CHOH adsorbed on Rh(111); rev-vdW-DF2; shortest bond from adsorbate C to surface Rh: 2.06 Å; C-H bond length within the adsorbate: 1.11 Å; C-O bond length within the adsorbate: 1.36 Å; O-H bond length within the adsorbate: 0.99 Å